First-principles data

At the HSE06@PBE level, Ta2LiNaO6 [#146] shows a theoretical energy gap of 5.2 eV.